Computed values

revTPSS predicts that Te substituting for Sb in Ga2AsSb in P3m1 (1 in 9) has a calculated energy gap between occupied and unoccupied states of 0.000 eV. DFT-PBEsol predicts that a neutral Ba-site vacancy in barium nitride (Ba2N) in R-3m, #166 (36 atoms per supercell) has a density of states within about 0.4 eV of the Fermi energy of 0.476 states/eV per atom. WC gives a film with its surfaces parallel to the (001) planes of Fe (≈7 Å thick, Fe → Co substitution at the outermost Fe sites) a work function φ of 3.44 eV. PET-OMat-S (machine-learned potential) predicts that Ga4AlP2As3 in R3m, #160 (remark: without LO-TO splitting) has an ω_max(Γ) of 426 cm-1.